r²SCAN run on C₂TaTi (11-20) surface (space group #166), t_film = 4.6 Å finished: work function = 3.99 eV
MACE-MPA-0 (machine-learned potential) run on CaIn₂O₄ (space group #141), Sc substitutional on Ca, site fraction 1/4 finished: substitution energy = -0.65 eV
GGA-PBE run on N₂NbZr (11-20) surface (space group #187), t_film = 6.1 Å finished: surface energy = 2.26 J/m2
HSE run on As2Te3, sheet finished: electron affinity = 4.17 eV